Computed values

A-type La2O3, Y–Al complex (Y(La)–Al(La)), charge +1, spin 1/2, about C1 symmetry, nucleus: O with 1 Y at 2.30 Å, 3 La at 2.41 to 2.50 Å and 1 O at 2.47 Å, 2.47 Å from the atom with the most spin by HSE06 (remark: a lower, rearranged state exists) => p-orbital spin population in the atom's PAW sphere 0.180 electrons
Si, Pt–As complex (Pt(Si)–As(Si)), energetically preferred configuration in each charge state by DD-r²SCAN (remark: the spin is unsure) => lowest diagonal component of the elastic dipole tensor in its principal axes, for charge state -1 and a Fermi level at the valence band edge (positive if it swells the crystal) -10.1 eV, elastic dipole tensor, middle principal component, q = -1, EF at VBM, positive if the defect expands the lattice 4.7 eV, maximum eigenvalue of the elastic dipole tensor Pij for q = -1 and EF = E_VBM (positive = expansive) 6.2 eV
fluorinated β-Ga2O3(010) surface carrying 2.9 terminal plus 8.7 bridging F per nm², surface Ga atom (bonded to 3 F and 3 O; 1.5 Å below the adsorbate-free surface's top heavy atom) beside reacted HfCl4 (split into Cl3Hf (on F and Ga) and Cl (on Ga)), adsorbed at a surface density of 0.73 × 10¹⁴ per cm² by HSE06 ΔSCF on r²SCAN+rVV10 geometries (remark: its lab check passed, but had no case like this; the surface is metastable, as it has a lower form; other products may be lower) => XPS chemical shift of Ga 2p3/2 from the substrate component -0.21 eV
Sc(MeCp)3 adsorbed on Al/Sc-terminated Al3Sc(111) precovered with 6.9 CH3 per nm², supercell area of 2.03 nm² by RPBE//rev-vdW-DF2 (remark: the same calculation in rev-vdW-DF2 missed its lab check on clean surfaces) => chemisorption or physisorption energy (negative if bound) 0.39 eV
PtAl2 [Fm-3m], interstitial N (N(i)) diffusion by RPBE + harmonic transition-state theory on rescaled r²SCAN geometries and vibrations (remark: not checked against measurements; the lowest interstitial has a host atom off its site, which may take a high barrier to reach; in the undisturbed crystal it would dissolve less, bind to vacancies much more strongly and perhaps move faster) => log10 diffusivity (m²/s, T = 100 °C) -21.2, log10 diffusivity (m²/s, T = 400 °C) -14.9, log10 diffusivity (m²/s, T = 800 °C) -11.9, Arrhenius activation energy Ea of diffusion at 400 °C 1.05 eV, log10 of the diffusion pre-exponential factor D0 (m²/s) at 400 °C -7.0
O on C's site with added H near the interface of nitrided SiO2 on the polar faces of 4H-SiC, 4H-SiC (0001) Si-face/SiO2 after nitridation, interface 1, 0.9 Å into the 4H-SiC by r²SCAN (remark: one site in one model; this method missed its lab check) => N–H interatomic distance, q = +1 1.008 angstrom, harmonic N–H stretching wavenumber in charge state +1 3567 1/cm, anharmonic nitrogen-hydrogen stretching wavenumber, charge +1 3412 1/cm, N-D stretch frequency in the harmonic approximation, charge state +1 2607 1/cm, ν_anh(N-D), charge +1 2523 1/cm
shorted metal-insulator-metal capacitor with RhAl(110) electrodes and a wurtzite ZnO(0001) dielectric, ferroelectric: 8 cation layers, single domain, electrodes: CsCl-type RhAl strained to the ferroelectric, interfaces: abrupt by r²SCAN+rVV10 (remark: not checked against measurements; the electrode is strained by up to 6.0%; carriers spilled into the film in r2SCAN+rVV10, so barriers and fields reflect a pinned band edge, not the interface) => ratio of the out-of-plane polarization in the middle of the film to that of the bulk 103 %
reaction Si(CH3)2(N(CH3)2)(OH)(g) + H2O(g) → Si(CH3)(N(CH3)2)(OH)2(g) + CH4(g) by ωB97M-V//ωB97X-D3(BJ) => Eckart-barrier tunneling enhancement factor at the highest saddle point at 100 °C 3.7, Eckart-barrier tunneling enhancement factor at the highest saddle point at 200 °C 2.1, Eckart-barrier tunneling enhancement factor at the highest saddle point at 300 °C 1.6, Eckart-barrier tunneling enhancement factor at the highest saddle point at 400 °C 1.4
near-interface Si dangling bond backed by three C, Al2O3 on 4H-SiC(0001), 0.9 Å into the 4H-SiC from interface 1, the Si face, (0001), of 4H-SiC against Al2O3, total charge +1, reaction: Si-H → bare Si + H in a nearby bond by r²SCAN (remark: one path at one site in one model; the end is hardly a minimum; the same calculation in HSE06 missed its lab check) => reverse activation energy 0.02 eV
HfZrO4 [Pc], Sr–Mg complex (Sr(Hf)–Mg(Hf)), polar orthorhombic phase, Hf and Zr in alternate (001) planes, charge 0, atom: Sr with 8 O at 2.37 to 3.01 Å, part of the defect by HSE06 ΔSCF on r²SCAN geometries (remark: such values missed their lab check, which had only other elements) => Sr 3d core-level binding energy shift relative to substitutional Sr on the Hf site in charge state -2 1.96 eV
a-In-Zn-O (cation ratio In:Zn = 5:1), In atom (neighbours O at 2.13, 2.15, 2.15 and 2.19 Å; H at 2.01 Å; nearest metal Zn at 3.01 Å; 1.67 Å from the defect) at an O vacancy holding one H (charge -1; as H on metal; the missing O was bonded to 3 In; nearest metals In at 1.7 Å, In at 2.0 Å, In at 2.3 Å, In at 2.9 Å and Zn at 3.4 Å) by LAK on r²SCAN geometries (remark: such values missed their lab check, which had only other elements; a learned potential made the glass; the structure isn't a minimum in HSE06; it may ionize in a larger cell; metals trap two of the electrons, and in HSE06 such forms are almost never as stable as charge +1) => nuclear quadrupole interaction constant C_Q(¹¹⁵In) 320 MHz, electric-field-gradient (EFG) asymmetry η 0.27
the gas-phase protolysis SnH3Cl + H2 → SnH4 + HCl by PW6B95-D3(BJ)//ωB97X-D3(BJ) (remark: the same calculation in ωB97M-V missed its lab check on activation energies) => Δ‡H at 298 K (singlet PES, referenced to separated reactants) 186.4 kJ mol⁻¹
stibnite Sb2S3 [Pnma], interstitial F by DD-RSH-CAM (remark: a lower state may be missing; this method missed its lab check) => (+/-) CTL above the VBM 0.68 eV, (+/-) CTL below the CBM 1.14 eV
XeF2 on amorphous HfO2 (6.7 F per nm²), coverage 0.84 × 10¹⁴ cm⁻², molecular state by rev-vdW-DF2//r²SCAN+rVV10 (remark: not checked against measurements; one small patch, and a learned potential made the glass; the surface is metastable, as it has a lower form; at best metastable, as a reacted form is lower in r2SCAN+rVV10) => E_slab+ads − E_slab − E_ads,free -0.91 eV
AlH(CH3)* on Al3Ta(110) (Al-terminated) with 17.9 Ta per nm² pre-adsorbed, supercell area of 1.4 nm² by r²SCAN+rVV10//rev-vdW-DF2 (remark: the same calculation in rev-vdW-DF2 missed its lab check on clean surfaces; an adsorbed state may be short-lived) => formation energy relative to Al(s) and CH4(g) -2.08 eV, adsorption energy difference from the bare surface (positive if weaker) -2.09 eV
bare Rh(111), N atom (in C2H6N; bonded to 2 C, and to 2 Rh of the surface) of reacted Ta(NMe2)5 (split into C8H24N4Ta (on Rh) and C2H6N (on Rh)), coverage 1.01 per nm² by PBEsol ΔSCF on r²SCAN+rVV10 geometries (remark: not checked against measurements; other products may be lower) => core-level N 1s binding-energy shift (relative to N bonded to 2 C and Ta in gaseous Ta(NMe2)5, a mean over 5 such atoms, after adding the adsorbate-free surface's work function) 0.92 eV
ZnSe, Pd interstitial by r²SCAN (remark: the spin is unsure; a lower state may be missing) => N_unpaired (q = +2) 0.0, N_unpaired (q = +1) 1, N_unpaired (q = 0) 0.0, local magnetic moment on the Pd atom in charge state +1, within its PAW sphere 0.50 μB
Si2CN4 [Aea2], Er replacing Si by r²SCAN with HSE06 band edges + a polaron self-interaction correction (remark: the host's gap may be too narrow; this method missed its lab check; 4f levels left out) => (0/-) CTL above the VBM 1.43 eV, (0/-) CTL below the CBM 4.35 eV
one Ta atom on unsupported 1H-MoS2 monolayer with three S columns removed around a single ring by HSE06+rVV10 on r²SCAN+rVV10 geometries (remark: not checked against measurements; leaving the opening costs more; at its deepest site the atom has taken the place of one Mo, which it pushed off) => Eb for penetration through the sheet, from the most stable site 2.34 eV
alpha-cristobalite SiO2 (101) surface carrying 4.9 × 10¹⁴ single silanols/cm², band of the Si-O stretch of O bonded to La and Si (the higher in wavenumber of 2 such; one mode per cell) at the reacting site after the step La-O-H* + Hf(NMe2)4 → La-O-Hf(NMe2)3* + HNMe2 (earlier: LaCp3 binds at O-H and loses Cp as CpH, then H2O replaces the grafted group's Cp with OH, releasing CpH (twice)), 1.6 nm² surface cell by r²SCAN+rVV10 (remark: other bonds also changed, which the equation doesn't show; the product may have lower forms) => mean bond distance of the stretching bonds 1.589 angstrom, k∥ (Cartesian, interatomic, along the bond) 31.0 eV/Å², relative contribution of the named vibration to the band 67 %
Cu [Fm-3m], Zr randomly substituted for Cu, 2.9 defects per 100 lattice sites, static lattice, directionally averaged by LDA + Kubo-Greenwood on PBEsol geometries => ρ_res 30.0 μΩ-cm, residual electrical resistivity normalized by defect concentration 10 μΩ cm per % of sites
amorphous multicomponent oxide with In, Ga and Zn cations in a mole ratio of 2:1:1, O atom (bonded to 3 In and 1 Ga; 2.71 Å from the defect) at an O vacancy (charge +2; the missing O was bonded to 3 In and 1 Zn; nearest metals In at 2.2 Å, In at 2.4 Å, In at 2.4 Å, Zn at 2.9 Å and Ga at 3.5 Å) by HSE06 on r²SCAN geometries (remark: such values missed their lab check; a learned potential made the glass; includes a lasting rearrangement of the glass) => NQCC C_Q for ¹⁷O 2.09 MHz
4H-SiC, Ge–B complex (Ge(Si)–B(Si)), 4H polytype, charge 0, spin 1/2, on the hexagonal site of Si and the hexagonal site of Si, about C1 symmetry, nucleus: C with 4 Si at 1.88 to 1.89 Å, 2.96 Å from the atom with the most spin by r²SCAN on HSE06 geometries => ∫(ρ↑ − ρ↓) dV over the atom's Voronoi cell 0.044 electrons
antipolar Hf0.5Zr0.5O2 (orthorhombic, Pbca, No. 61) with site occupancies of 3.12% Al (cation) and 1.56% H (anion), fully relaxed, single Zr16Hf15AlO63H SQS by PBEsol (remark: not checked against measurements) => shortest lattice parameter of the pseudocubic cell 4.998 angstrom, intermediate axis length of the pseudocubic unit cell 5.043 angstrom, maximum pseudocubic lattice parameter 5.218 angstrom